Simulation summary

Compound & Symmetry & Case & Functional & Calculated smallest direct gap [eV] & experimental value \\
\hline
Cd3ZnS3Te & P3m1 & (11-20) surface, 6.2 Å film & HISS & 3.002 & - \\
Cu₂CdGeSeTe₃(010) surface & Cm & 8.5 Å thick & HSE06 & 1.561 & - \\
tetragonal CsReO₄(001) surface & I4₁/amd & 7.3 Å thick & HSE06@PBE & 6.034 & - \\
rock-salt NaCl & Fm-3m & (001) surface, 5.6 Å film & r²SCAN & 5.987 & bulk NaCl (rock-salt, Fm-3m): band gap = 8.5 eV (approximate) \\